DFT results

Crystal  System  Method  Remark  Result
O/Cl:Ge(100)-(2×1) (one Cl on every dimer atom, 12.5 O nm⁻²)  reaction 1/2 O2(g) → O(surface), surface unit cell of 1.28 nm²  r2SCAN+rVV10  this method missed its lab check on metals; a rebuilt layer, which a real surface needn't reach  mean differential reaction energy over the range from zero to this coverage -2.56 eV; mean ΔE_rxn from 6.2 nm⁻² up to this coverage -2.60 eV
initially clean Au(100) after adsorption of 11.9 F atoms per nm²  reaction HF(g) → F(surface) + 1/2 H2(g), surface unit cell of 1.34 nm²  r2SCAN+rVV10  this method missed its lab check; a rebuilt layer, which a real surface needn't reach  mean differential reaction energy over the range from zero to this coverage 0.89 eV
GaN(10-10) with 6.1 × 10¹⁴ OH cm⁻² replaced by Br, starting from one OH per top Ga and one H per top N  reaction OH(surface) + 1/2 Br2(g) → Br(surface) + 1/2 O2(g) + 1/2 H2(g), surface unit cell of 0.99 nm²  HSE06//r2SCAN+rVV10  not checked against measurements  mean differential reaction energy over the range from zero to this coverage 1.70 eV
monolayer F-terminated Si(111) (one F per top Si atom) after uptake of a further 1.7 F atoms per nm²  reaction 1/2 F2(g) → F(surface), surface unit cell of 1.15 nm²  RPBE//r2SCAN+rVV10  r2SCAN+rVV10 missed its lab check on metals; a rebuilt layer, which a real surface needn't reach  mean differential reaction energy over the range from zero to this coverage -2.84 eV
initially clean Rh(111) after adsorption of 16.1 N atoms per nm²  reaction NH3(g) → N(surface) + 3/2 H2(g), surface unit cell of 0.75 nm²  rev-vdW-DF2//r2SCAN+rVV10  r2SCAN+rVV10 missed its lab check; a rebuilt layer, which a real surface needn't reach; r2SCAN+rVV10's magnetism here may be an artefact  mean differential reaction energy over the range from zero to this coverage 1.28 eV